Simulation summary

According to GGA-PBEsol, rhombohedral Ta5Si (R-3m) (remark: doubtful: the cells may differ in a second way, such as a distortion that only some of them made, so their differences needn't come from the stated change; without LO-TO splitting) has an ω_max(Γ) of 483 cm^-1. According to r2SCAN+D3(BJ), trigonal Sr2TeI2 (P-3m1) ((0001) biaxial strain, ε = +2%) (remark: without LO-TO splitting) has an ω_max(Γ) of 147 cm^-1.